Simulation summary

PET-OMat-S (machine-learned potential) run on In4AlGaP3As3 (Cm, monoclinic) finished: bulk modulus B0 = 57 GPa
r²SCAN run on Al6AsP2Sb3 (P31m, trigonal) finished: bulk modulus B0 = 67 GPa
GGA-PBE run on FeNiSi2 (P21) finished: bulk modulus B0 = 208 GPa
r²SCAN run on In4As3P (P-43m, cubic) finished: bulk modulus B0 = 60 GPa
GGA-PBEsol run on InAlO3 (R32, rhombohedral) finished: bulk modulus B0 = 201 GPa
GGA-PBE run on NbMoN2 (Pmm2) finished: bulk modulus B0 = 330 GPa
PET-MAD-S 1.6 (machine-learned potential) run on TaWC (P3m1, trigonal) finished: bulk modulus B0 = 292 GPa
SevenNet-0 (machine-learned potential) run on SnSiO4 (I4_1/amd, tetragonal) finished: bulk modulus B0 = 194 GPa
PET-OMat-S (machine-learned potential) run on Fe8SnGeSi6 (R3, rhombohedral) finished: bulk modulus B0 = 179 GPa
SevenNet-l3i5 (machine-learned potential) run on Sn2Ge3Se2TeS2 (Cm, monoclinic) finished: bulk modulus B0 = 23 GPa
PET-OMat-S (machine-learned potential) run on Ta4Cr3WN8 (P-6m2, hexagonal) finished: bulk modulus B0 = 274 GPa
GGA-PBE run on Ag4In7Bi (Amm2, orthorhombic) finished: bulk modulus B0 = 49 GPa
GGA-PBE run on Ta2NbN3 (R32, rhombohedral) finished: bulk modulus B0 = 330 GPa
PET-OMAD-S+D3(BJ) (machine-learned potential) run on Al2AsSb (Pmn2_1, orthorhombic) finished: bulk modulus B0 = 62 GPa
r2SCAN+D3(BJ) run on Na4HF3 (Pm-3m, cubic) finished: bulk modulus B0 = 48 GPa
LDA run on AlGaAs2 (P4/mmm) finished: bulk modulus B0 = 86 GPa
vdW-DF run on AuCuSnBi (Pmm2, orthorhombic) finished: bulk modulus B0 = 53 GPa
SevenNet-l3i5 (machine-learned potential) run on L12 PtAu3 (Pm-3m) finished: bulk modulus B0 = 171 GPa
MACE-MPA-0 (machine-learned potential) run on Pd2PtNi12 (C2/m, monoclinic) finished: bulk modulus B0 = 206 GPa
SevenNet-0+D3(BJ) (machine-learned potential) run on MgCdGe2As4 (I-4) finished: bulk modulus B0 = 57 GPa
r²SCAN run on Co4AlGa3 (Im-3m, cubic) finished: bulk modulus B0 = 202 GPa
GGA-PBE run on Mg8Si3Ge (Pm-3m, cubic) finished: bulk modulus B0 = 54 GPa
PET-OMAD-S (machine-learned potential) run on WMoGe2Si2 (Amm2, orthorhombic) finished: bulk modulus B0 = 194 GPa
PET-OMAD-S (machine-learned potential) run on Li2Au5 (C2/m) finished: bulk modulus B0 = 95 GPa